Calculated properties

Task: estimate the r2SCAN on r2SCAN+rVV10 geometries result for a T-phase (P42/nmc) HfO2 (100) film with 8 layers of metal ions and vacuum on both sides (planes indexed in a 3.6 Å × 3.6 Å × 5.2 Å cell, 3 O → 2 N exchanges at a coverage of 1 per 37 Å² cell on each face) (remark: not checked against measurements).
Answer: energy of the crystal that it was cut from relative to the bulk monoclinic (P21/c) phase 147.5 meV per cation

Q: What does one-shot HSE06 on r2SCAN+rVV10 orbitals and geometries give for a T-phase (P42/nmc) Hf0.5Zr0.5O2 (110) film with 12 layers of metal ions and vacuum on both sides (indexed with a = 3.6 Å, b = 3.6 Å, c = 5.2 Å, alternating Hf/Zr layers, no adsorbates) (remark: not checked against measurements)?
A: The energy of the crystal that it was cut from relative to the bulk monoclinic (P21/c) phase is 125.9 meV per cation.